Computed values

formula  symmetry  functional  result
tetragonal Zr3RuCd2  P4/mmm  PET-OMat-S (machine-learned potential)  elastic tensor component C44 26.93 GPa; Poisson's ratio from the Hill-averaged bulk and shear moduli 0.386; polycrystalline longitudinal sound velocity 4.090 km/s; transverse elastic wave velocity in the polycrystal 1.764 km/s; elastic-constant Debye temperature TD 216.8 K
tetragonal LiInS2  P-4m2  PET-OMat-S (machine-learned potential)  elastic tensor component C44 21.29 GPa; Poisson's ratio from the Hill-averaged bulk and shear moduli 0.305; polycrystalline longitudinal sound velocity 4.343 km/s; transverse elastic wave velocity in the polycrystal 2.300 km/s; elastic-constant Debye temperature TD 268.4 K
BaMgAg2V2O8  P-3  PET-OMAD-S (machine-learned potential)  elastic tensor component C44 28.89 GPa; Poisson's ratio from the Hill-averaged bulk and shear moduli 0.346; polycrystalline longitudinal sound velocity 4.938 km/s; transverse elastic wave velocity in the polycrystal 2.394 km/s; elastic-constant Debye temperature TD 337.7 K
tetragonal HfTiWSn  P4mm  PET-OMat-S (machine-learned potential)  elastic tensor component C44 67.59 GPa; Poisson's ratio from the Hill-averaged bulk and shear moduli 0.330; polycrystalline longitudinal sound velocity 4.196 km/s; transverse elastic wave velocity in the polycrystal 2.115 km/s; elastic-constant Debye temperature TD 265.7 K
tetragonal NbZr4Zn3  P4/mmm  PET-OMat-S (machine-learned potential)  elastic tensor component C44 57.01 GPa; Poisson's ratio from the Hill-averaged bulk and shear moduli 0.359; polycrystalline longitudinal sound velocity 4.598 km/s; transverse elastic wave velocity in the polycrystal 2.159 km/s; elastic-constant Debye temperature TD 270.2 K
rhombohedral MgCd4S2Se3  R3m  PET-MAD-S 1.6+D3(BJ) (machine-learned potential)  elastic tensor component C44 13.62 GPa; Poisson's ratio from the Hill-averaged bulk and shear moduli 0.370; polycrystalline longitudinal sound velocity 3.926 km/s; transverse elastic wave velocity in the polycrystal 1.784 km/s; elastic-constant Debye temperature TD 201.1 K
tetragonal TaZnGaGe  I-4m2  MACE-MPA-0 (machine-learned potential)  elastic tensor component C44 55.46 GPa; Poisson's ratio from the Hill-averaged bulk and shear moduli 0.267; polycrystalline longitudinal sound velocity 4.543 km/s; transverse elastic wave velocity in the polycrystal 2.563 km/s; elastic-constant Debye temperature TD 340.7 K
NaLiS2  P-6m2  BEEF-vdW  elastic tensor component C44 -55.15 GPa
HfVW  P4/nmm  MACE-MPA-0 (machine-learned potential)  elastic tensor component C44 29.61 GPa; Poisson's ratio from the Hill-averaged bulk and shear moduli 0.384; polycrystalline longitudinal sound velocity 4.016 km/s; transverse elastic wave velocity in the polycrystal 1.741 km/s; elastic-constant Debye temperature TD 227.0 K
tetragonal Zr4AuAg  P4/mmm  MACE-MPA-0 (machine-learned potential)  elastic tensor component C44 67.18 GPa; Poisson's ratio from the Hill-averaged bulk and shear moduli 0.349; polycrystalline longitudinal sound velocity 4.331 km/s; transverse elastic wave velocity in the polycrystal 2.084 km/s; elastic-constant Debye temperature TD 251.4 K
tetragonal Ag2ZnPbSe4  I-4  PBEsol  elastic tensor component C44 20.00 GPa; Poisson's ratio from the Hill-averaged bulk and shear moduli 0.380; polycrystalline longitudinal sound velocity 3.394 km/s; transverse elastic wave velocity in the polycrystal 1.491 km/s; elastic-constant Debye temperature TD 168.4 K
InGa4PAs4  R3m  PET-OMat-S (machine-learned potential)  elastic tensor component C44 31.80 GPa; Poisson's ratio from the Hill-averaged bulk and shear moduli 0.248; estimated Vickers hardness (empirical correlation) 5.319 GPa; polycrystalline longitudinal sound velocity 4.614 km/s; transverse elastic wave velocity in the polycrystal 2.671 km/s; elastic-constant Debye temperature TD 304.5 K